Computed values

Task: estimate the LDA result for Ni2PtP (Cmcm).
Answer: net magnetization 0.00 μB/atom

Task: estimate the r2SCAN result for Mn4Rh3Te4 (R3m).
Answer: cell volume per atom 20.4 A^3/atom

Task: estimate the r2SCAN result for CoNiSi (Pnma).
Answer: formation energy per atom -0.41 eV per atom

Q: What does LDA give for Li4Sn (I4/m)?
A: The formation energy per atom is -0.40 eV per atom.

Q: What does r2SCAN give for ordered In0.5Al0.5N (Pmc21)?
A: The volumetric mass density is 5.52 g/cm3, the decomposition energy ΔEd (compound minus competing phases) is 39 meV/atom and the cohesive energy per atom is 4.72 eV per atom.

Q: What does r²SCAN+rVV10 give for RbNi3In4 (R-3m)?
A: The volumetric mass density is 6.84 g/cm3, the decomposition energy ΔEd (compound minus competing phases) is 18 meV/atom, the cohesive energy per atom is 3.47 eV per atom and the DOS at EF is 0.65 per eV per atom.

Task: estimate the r2SCAN result for ScC (Pnma).
Answer: compression modulus 162 GPa

Q: What does r2SCAN give for Sr5Rh16O32 (P1)?
A: The elongation of the crystal's equilibrium form is 1.45, the flatness of the crystal's equilibrium form is 1.05, the area fraction of the dominant facet family in the Wulff shape is 27 %, the weighted surface energy of the Wulff shape is 1.23 J m⁻², the E_f of a 5 nm nanoparticle is -1.259 eV per atom and the Wulff crystal sphericity is 0.89.

Task: estimate the r2SCAN result for the Zr4W3Re5 (110) surface (Pm).
Answer: surface energy σ 3.09 J m⁻²

Task: estimate the r²SCAN+rVV10 result for Al7P5Se3 (P3m1).
Answer: calculated minimum direct band gap 2.15 eV

Q: What does r²SCAN+rVV10 give for Hg2CdTeSeS (Cc)?
A: The formation energy per atom is -0.35 eV per atom.

Q: What does r²SCAN+D4 give for the ZrTe3 (100) surface (C2/m)?
A: The surface energy σ is 0.13 J m⁻².

Q: What does PBEsol give for NaZr3O2N2 (R-3m)?
A: The calculated band-gap energy is 0.00 eV.

Q: What does r²SCAN+rVV10 give for Ba5Hf3O10(O2) (P2/m)?
A: The volumetric mass density is 7.41 g/cm3, the decomposition energy ΔEd (compound minus competing phases) is 35 meV/atom and the cohesive energy per atom is 6.65 eV per atom.

Q: What does r²SCAN, for its lowest face give for Tl2OsO6 (P42/mnm)?
A: The surface energy γ is 0.25 J m⁻² and the ionisation energy (IE) for this crystal face is 4.59 eV.

Q: What does HSE06 give for CsCuS4 (P212121)?
A: The calculated minimum direct band gap is 2.97 eV, the calculated band gap with SOC is 2.93 eV, the volumetric mass density is 3.22 g/cm3 and the decomposition energy ΔEd (compound minus competing phases) is -10 meV/atom.